Task: estimate the DD-r2SCANH result for C18H8N4O2 [C2/m] (at 2 GPa).
Answer: theoretical electronic band gap 3.57 eV

Task: estimate the HSE result for CuLaBaS2Se [Cmcm] (+3% biaxial strain in the (100) plane, other dimensions held).
Answer: theoretical electronic band gap 2.08 eV

Q: What does HSE give for Ru8Co [I4/mmm]?
A: The theoretical electronic band gap is 0.00 eV.

Q: What does HSE give for a two-dimensional crystal of GeInGaTe4?
A: The theoretical electronic band gap is 0.00 eV.

Task: estimate the LDA result for S [P21/c].
Answer: theoretical electronic band gap 2.11 eV
When S (orthorhombic, Fddd) is measured, the band gap is 2.6 eV.

Task: estimate the HSE06+D3 result for InTlCl6 [C2] (-3.6% biaxial strain in the (001) plane, other dimensions held).
Answer: theoretical electronic band gap 3.89 eV

Q: What does r2SCAN+rVV10 give for MnBa3Sb2O6 [P-3m1] (at 9 GPa)?
A: The theoretical electronic band gap is 0.00 eV.

Q: What does MS-PBEl give for Cu2VGe [I4/mmm] (-2% uniaxial strain along [110])?
A: The theoretical electronic band gap is 0.00 eV.

Q: What does HSE06+D3(BJ) give for LiH2I [P21/m] (+0.75% biaxial strain in the (001) plane)?
A: The theoretical electronic band gap is 5.77 eV.

Task: estimate the evGW@r2SCAN result for TiCu2PbS4 [I222] (at 3 GPa).
Answer: theoretical electronic band gap 0.75 eV

Task: estimate the DD-r2SCANH result for C56H62Si2 [P-1].
Answer: theoretical electronic band gap 2.65 eV

Q: What does r²SCAN give for Al3In4P4Sb3 [R3m]?
A: The theoretical electronic band gap is 0.00 eV.